First-principles data

At the r2SCAN+rVV10 level, rhombohedral MgGa<sub>2</sub>Se<sub>2</sub>S<sub>2</sub> (R-3m, rhombohedral) shows a r.m.s. amplitude of thermal vibration of S along the c-axis at T = 298 K of 0.099 Å and a root-mean-square displacement of sulfur perpendicular to the c axis at 298 K of 0.104 Å.
According to r2SCAN, orthorhombic TmCuS<sub>2</sub> (Pnma, orthorhombic) has a S a-axis RMS displacement at 298 K of 0.091 Å, a b-axis RMS displacement of S at 298 K of 0.087 Å and a r.m.s. amplitude of thermal vibration of S along the c-axis at T = 298 K of 0.090 Å.
According to r2SCAN+rVV10, Mg2SiSe4 (I-42m) has a r.m.s. amplitude of thermal vibration of Mg along the c-axis at T = 298 K of 0.148 Å, a root-mean-square displacement of magnesium perpendicular to the c axis at 298 K of 0.123 Å, a r.m.s. amplitude of thermal vibration of Si along the c-axis at T = 298 K of 0.108 Å, a root-mean-square displacement of silicon perpendicular to the c axis at 298 K of 0.112 Å, a r.m.s. amplitude of thermal vibration of Se along the c-axis at T = 298 K of 0.137 Å and a root-mean-square displacement of selenium perpendicular to the c axis at 298 K of 0.119 Å.
At the r2SCAN level, Ag2MnSnS4 (I-42m) shows a r.m.s. amplitude of thermal vibration of Ag along the c-axis at T = 298 K of 0.168 Å, a root-mean-square displacement of silver perpendicular to the c axis at 298 K of 0.205 Å, a r.m.s. amplitude of thermal vibration of Mn along the c-axis at T = 298 K of 0.147 Å, a root-mean-square displacement of manganese perpendicular to the c axis at 298 K of 0.125 Å, a r.m.s. amplitude of thermal vibration of Sn along the c-axis at T = 298 K of 0.115 Å and a root-mean-square displacement of tin perpendicular to the c axis at 298 K of 0.112 Å.
According to r2SCAN, trigonal La<sub>6</sub>MnGe<sub>2</sub>S<sub>14</sub> (P3, trigonal) has a r.m.s. amplitude of thermal vibration of La along the c-axis at T = 298 K of 0.092 Å, a root-mean-square displacement of lanthanum perpendicular to the c axis at 298 K of 0.086 Å, a r.m.s. amplitude of thermal vibration of Mn along the c-axis at T = 298 K of 0.129 Å, a root-mean-square displacement of manganese perpendicular to the c axis at 298 K of 0.097 Å, a r.m.s. amplitude of thermal vibration of Ge along the c-axis at T = 298 K of 0.076 Å and a root-mean-square displacement of germanium perpendicular to the c axis at 298 K of 0.090 Å.
At the r2SCAN+rVV10 level, orthorhombic LaAuTe<sub>2</sub> (Pbcm, orthorhombic) shows a Te a-axis RMS displacement at 298 K of 0.106 Å, a b-axis RMS displacement of Te at 298 K of 0.105 Å and a r.m.s. amplitude of thermal vibration of Te along the c-axis at T = 298 K of 0.107 Å.
According to r2SCAN+rVV10, rhombohedral Rb<sub>3</sub>Sc<sub>3</sub>HfSe<sub>8</sub> (R-3m, rhombohedral) has a r.m.s. amplitude of thermal vibration of Se along the c-axis at T = 298 K of 0.097 Å and a root-mean-square displacement of selenium perpendicular to the c axis at 298 K of 0.092 Å.
According to r2SCAN+rVV10, monoclinic BaRuCl<sub>6</sub> (C2/c, monoclinic) has a Cl a-axis RMS displacement at 298 K of 0.155 Å, a b-axis RMS displacement of Cl at 298 K of 0.153 Å and a r.m.s. amplitude of thermal vibration of Cl along the c-axis at T = 298 K of 0.157 Å.